Calculated properties

## vacant O site near the junction of HfO2 with the (001) surface of Si, 5.2 Å into amorphous HfO2 from interface 2, the lower (001) face of Si against HfO2, site bonded to 3 Hf
TASK results
remark: one site in one model; one charge is only metastable; the glass itself may hold the carrier; the defect moves or rebonds away from this site; a nearby site is lower; a lower structure may be missing; the same calculation in HSE06 missed its lab check
defect level (+2/0) above E_V of silicon: 1.56 eV

## dissociation of an isolated TeF3 molecule into TeF2 and F⁻ upon capture of a free electron
B2GP-PLYP-D3(BJ)//ωB97X-D3(BJ) results
remark: not checked against measurements
thermochemical threshold at 0 K: -0.12 eV

## polar orthorhombic (Pca21) ZrO2 with Mn on 3.12% of the cation sites and compensating vacancies on 1.56% of the O sites, stress-free, one quasi-random Zr31MnO63 cell, single domain, axis 1 the long one and 3 along the polarization as counted from fluorite
DFT (PBEsol) results
remark: not checked against measurements
elastic tensor component C11: 347 GPa
elastic tensor component C22: 359 GPa
elastic tensor component C33: 357 GPa
elastic tensor component C23: 122 GPa
elastic tensor component C13: 109 GPa
elastic tensor component C12: 138 GPa

## gaseous NbMe, name: methylniobium
r²SCAN-D4//ωB97X-D3(BJ) results
remark: the triplet is spin-contaminated, so the true gap may differ much
E_el(S = 1) − E_el(S = 2): 0.53 eV

## defect-free Al–O bond near the amorphous Al2O3/bixbyite In2O3(001) heterointerface, 2.0 Å into the amorphous Al2O3 from interface 2, total charge 0, reaction: Al-O + H2 → Al-H + H-O
RPBE results
remark: one path at one site in one model; may include a change elsewhere in the stack; an end point may not be fully relaxed; not checked against measurements
relative energy of the transition state (zero: separated neutral site and H2 gas molecule): 3.00 eV
energy of the final state with respect to the neutral site plus free H2: 2.51 eV

## gaseous MnF4, name: manganese tetrafluoride
B2GP-PLYP-D3(BJ)//ωB97X-D3(BJ) results
remark: not checked against measurements
VEA: 3.86 eV
EA_ad: 5.16 eV

## CH3CH2CHC_ads → CH3CHCHC_ads + H_ads on aluminum-terminated theta-phase CuAl2(001)
harmonic transition-state theory on rev-vdW-DF2 results
remark: this method missed its lab check on barriers
log10 k_f(200 °C) in s⁻¹: 4.6
log10 k_f(300 °C) in s⁻¹: 6.1
log10 k_f(400 °C) in s⁻¹: 7.1
common logarithm of the rate constant of the back reaction in s⁻¹ per site, at 300 °C and unit coverages: 7.1

## amorphous GaZnO_x (Ga/Zn = 1/2), O atom (bonded to 1 Ga and 2 Zn at 1.84 to 1.99 Å), quenched structure 1, no defects
r²SCAN with semicore states results
remark: such values missed their lab check; a learned potential made the glass
¹⁷O quadrupole coupling constant (C_Q): 3.54 MHz